DFT results

compound  space group  theory  result
Fe10Si  C2/m  r2SCAN  NN Fe–Fe separation 2.44 angstrom; minimum iron–silicon bond distance d_min 2.47 angstrom
Fe2AuCl6  C2  r2SCAN+U+rVV10  magnetic moment per atom 0.11 μB per atom